Calculated properties

At the r2SCAN+rVV10 level, a film of P63/mmc Na3P(0001) on P4mm BaTiO3(100) shows a work of separation of 1.37 J/m², a minimum interfacial distance of 2.27 Å and an interfacial dipole of -1.79 eV.
According to r2SCAN+rVV10, Pbcn Mo2C(010) on Fm-3m Au(111) has a work of separation of 3.19 J/m², a minimum interfacial distance of 2.24 Å and a ΔΦ (Mo2C relative to Au) of -0.912 eV.
According to HSE06 with r2SCAN's spin-orbit shift, PbI2 on SnS2 has a computed E_g(SnS2) of 2.46 eV and a computed E_g(PbI2) of 2.54 eV.
According to r2SCAN+rVV10, a film of Fm-3m PtIn2(111) on Fd-3m LaNi2(111) has a work of separation of 2.13 J/m², a minimum interfacial distance of 2.50 Å and a ΔΦ (PtIn2 relative to LaNi2) of 1.02 eV.
According to r²SCAN, orthorhombic V3C2 [Cmcm, No. 63] has a shear modulus of 173 GPa and a modulus of elasticity of 433 GPa.
At the r2SCAN with HSE06 band edges level, Dy on GaP(001) (remark: this method failed a lab check: a barrier's change between two contacts on one III–V crystal; this method failed a lab check: a barrier's change between two nitrides or other such compounds on Si or Ge; 4f levels left out) shows an electron barrier height of 1.04 eV and a hole barrier height of 1.19 eV.
According to HSE06+SOC, GaAs0.6875P0.3125/Hg0.1875Zn0.1875Mg0.625S on GaAs(110) has a band offset VBM(GaAs0.6875P0.3125) − VBM(Hg0.1875Zn0.1875Mg0.625S) of 1.80 eV, a computed E_g(GaAs0.6875P0.3125) of 1.50 eV and a computed E_g(Hg0.1875Zn0.1875Mg0.625S) of 3.06 eV.
At the r2SCAN+rVV10 level, a film of Fm-3m Pt(110) on P6/mmm ThIr5(10-10) shows a work of separation of 4.33 J/m², a minimum interfacial distance of 2.48 Å and a ΔΦ (Pt relative to ThIr5) of 1.91 eV.
According to r2SCAN+rVV10 with HSE06 band edges, Ni(111) on thortveitite-type Y2Si2O7(110) has an electron barrier height of 2.63 eV.
At the r2SCAN with HSE06 band edges level, Sn3Nb on a-Al2O3 (remark: a learned potential made the glass; doubtful) shows a hole barrier height of 4.11 eV.
According to r2SCAN+rVV10, a film of Pm-3m YPt3(100) on Fm-3m ThP(100) has a work of separation of 3.46 J/m², a minimum interfacial distance of 2.51 Å and a ΔΦ (YPt3 relative to ThP) of 2.43 eV.
At the r2SCAN+rVV10 with HSE06 band edges level, a P4/mmm NbIr(110)/P-43m Cu3VSe4(100) stack (remark: this method failed a lab check: a barrier's change between two metals on one substrate) shows an electron barrier height of 0.650 eV and a hole barrier height of 1.05 eV.
According to r2SCAN+rVV10, a film of R-3m KYS2(10-14) on Fddd Ag2SeO4(011) has a work of separation of 0.910 J/m², a minimum interfacial distance of 2.25 Å and an interfacial dipole of -1.10 eV.
According to r2SCAN+rVV10, Fm-3m YN(100) on P63mc CdS(11-20) has a work of separation of 0.714 J/m², a minimum interfacial distance of 2.36 Å and an interfacial dipole of -1.96 eV.
At the HSE06+SOC level, an AlP/GaAs heterostructure grown on In0.25Al0.75P(001) shows a band offset CBM(GaAs) − CBM(AlP) of 0.440 eV, a band offset VBM(AlP) − VBM(GaAs) of -1.10 eV, a computed E_g(AlP) of 2.04 eV and a computed E_g(GaAs) of 1.39 eV.
At the r2SCAN+rVV10 with HSE06 band edges level, I41/amd ScVO4(101) on P63/mmc GaSe(0001) shows a band offset VBM(ScVO4) − VBM(GaSe) of -2.11 eV and a band offset CBM(ScVO4) − CBM(GaSe) of 0.236 eV.
At the r2SCAN+rVV10 with HSE06 band edges level, a film of P63/mmc WS2(0001) on P42/nmc HfO2(101) shows a band offset VBM(WS2) − VBM(HfO2) of 2.89 eV and a band offset CBM(WS2) − CBM(HfO2) of -1.91 eV.
At the r2SCAN+rVV10 level, a film of Cmcm TiSi2(010) on Pm-3m CsPbCl3(100) (remark: this method failed a lab check: work of separation) shows a work of separation of 1.16 J/m².
According to HSE06+SOC, an Al0.1875Ga0.8125As0.75P0.25/Al0.0625Ga0.9375As heterostructure grown on GaAs(001) has a band offset CBM(Al0.0625Ga0.9375As) − CBM(Al0.1875Ga0.8125As0.75P0.25) of -0.215 eV, a band offset VBM(Al0.1875Ga0.8125As0.75P0.25) − VBM(Al0.0625Ga0.9375As) of -0.143 eV, a computed E_g(Al0.1875Ga0.8125As0.75P0.25) of 1.73 eV and a computed E_g(Al0.0625Ga0.9375As) of 1.37 eV.
According to r2SCAN+rVV10, I4/mcm Co2B(101) on R-3m SrZrN2(10-14) has a minimum interfacial distance of 1.93 Å and an interfacial dipole of 2.16 eV.
At the r2SCAN+rVV10 level, a film of Im-3m V(110) on Fd-3m ZnAl2O4(110) (remark: this method failed a lab check: work of separation) shows a work of separation of 2.48 J/m².
At the r2SCAN+rVV10 with HSE06 band edges level, a film of C2/c Bi2Se3O10(100) on R-3 La4Ti3O12(10-14) shows a band offset VBM(Bi2Se3O10) − VBM(La4Ti3O12) of -0.723 eV and a band offset CBM(Bi2Se3O10) − CBM(La4Ti3O12) of -0.527 eV.
At the r2SCAN+rVV10 with HSE06 band edges level, P-31m InSiTe3(0001) on P4/nmm Ba2OTe(001) shows a band offset VBM(InSiTe3) − VBM(Ba2OTe) of -0.410 eV and a band offset CBM(InSiTe3) − CBM(Ba2OTe) of -1.95 eV.
According to r2SCAN+rVV10 with HSE06 band edges, a film of Fm-3m LiF(100) on P63/mmc MgMoN2(10-12) has a band offset VBM(LiF) − VBM(MgMoN2) of -6.16 eV and a band offset CBM(LiF) − CBM(MgMoN2) of 4.41 eV.